{"formula": "Ge2SbAlTe5", "sg": "P3m1", "case": "at 3 GPa", "xc": "LDA", "mean atomic volume [Å³/atom]": 25}
{"formula": "WC-type MoP", "case": "under biaxial strain of +1% in the (10-10) plane", "xc": "vdW-DF-cx", "average DOS within approximately ±0.2 eV of the Fermi level [states/eV per atom]": 0.386, "mean magnitude of the group velocity on the Fermi surface [10⁵ m/s]": 6.237, "strain energy Es [meV/atom]": 4.034, "average in-plane normal stress (+ tensile, − compressive) [GPa]": 4.615}